With HSE12+SOC, we obtain for Mo3Ta2NbC6 (space group #164) a density of states within about 0.4 eV of the Fermi energy of 0.334 states/eV per atom.